## MgPtF6 (R-3, No. 148)
DFT (r2SCAN) results
ΔHf: -2.42 eV per atom

## AgHgInS3 (C222_1, No. 20)
r2SCAN+rVV10 results
ΔHf: -0.43 eV per atom

## Be2TeSe (I-42d, No. 122)
DFT (r2SCAN) results
ΔHf: -0.67 eV per atom

## BiAl4Sn3P4S20Br (P1, No. 1)
r2SCAN+rVV10 results
ΔHf: -0.62 eV per atom

## HgGaAlGeAs4 (I-4, No. 82)
DFT (r2SCAN) results
ΔHf: -0.26 eV per atom

## CuZnAlWN4 (I-4, No. 82)
hybrid DFT (HSE06) results
ΔHf: -0.45 eV per atom

## K3TaNb2O6(BO3)2 (Cm)
DFT (r2SCAN) results
ΔHf: -2.79 eV per atom

## Li5B3C11F2 (P3, No. 143)
hybrid DFT (HSE06) results
ΔHf: -0.62 eV per atom

## Rb3C6F2 (R-3m, No. 166)
DFT (r2SCAN) results
ΔHf: -1.06 eV per atom

## CoAlO3 (R3c, No. 161)
r2SCAN+U results
ΔHf: -2.29 eV per atom

## FeAl3N4 (P63mc)
DFT (r2SCAN) results
ΔHf: -1.19 eV per atom

## KNaRuOsO6 (R-3, No. 148)
r2SCAN+rVV10 results
ΔHf: -1.44 eV per atom

## Na3PSe4 (P-42_1c, No. 114)
r2SCAN+rVV10 results
ΔHf: -0.91 eV per atom

## CaOs2O6 (P42/mnm)
DFT (r2SCAN) results
ΔHf: -1.64 eV per atom

## AlVO4 (R-3, No. 148)
r2SCAN+rVV10 results
ΔHf: -2.79 eV per atom

## Mg4Al2Te7 (Cc)
DFT (r2SCAN) results
ΔHf: -0.86 eV per atom

## Ca2TaNbO4F2 (Pma2)
DFT (r2SCAN) results
ΔHf: -3.31 eV per atom

## SiBCP (P3m1, No. 156)
DFT (r2SCAN) results
ΔHf: -0.25 eV per atom

## ZnAlAsSe (R3m, No. 160)
r2SCAN+rVV10 results
ΔHf: -0.72 eV per atom

## Mg3Cd5Sb8 (P1, No. 1)
r2SCAN+rVV10 results
ΔHf: -0.18 eV per atom

## Zn4GaAl3 (R-3m)
DFT (r2SCAN) results
ΔHf: 0.05 eV per atom

## Sc2AlC (P6_3/mmc, No. 194)
DFT (r2SCAN) results
ΔHf: -0.52 eV per atom

## Ca7Pd3O12 (C2, No. 5)
DFT (r2SCAN) results
ΔHf: -2.29 eV per atom

## PdAu3S8 (P2/m, No. 10)
vdW-DF-cx results
ΔHf: -0.01 eV per atom